formula & case & method & remark & initial-state contribution to the O 1s binding energy shift from the average over O atoms in the defect-free film [eV] & initial-state O 1s core-level shift (CLS) from the same atom's binding energy in the pristine structure [eV] \\
\hline
amorphous InGaZnO4 of low density (5.24 g/cm³) & O atom (bonded to 1 In, 2 Ga and 1 Zn; 3.29 Å from the defect) at interstitial H (charge +1; as a hydroxyl; nearest metals In at 2.6 Å, Zn at 2.6 Å, Ga at 2.7 Å, In at 2.8 Å and Zn at 2.8 Å) & r²SCAN & not checked against measurements; a learned potential made the glass; without the cell's charged background, about 0.2 eV higher per unit of positive charge; with the core hole its sign may differ & -0.16 & 0.04 \\